Calculated properties

* Ru segregated at the Σ5 (310)[001] symmetric tilt grain boundary in bcc W, preferred segregation site, areal solute density 1/0.79 nm⁻²: r²SCAN nearest W neighbor distance of the Ru solute 2.52 Å, Ru solute charge from Bader analysis -0.75 e, Voronoi atomic volume of segregated Ru 16.5 Å³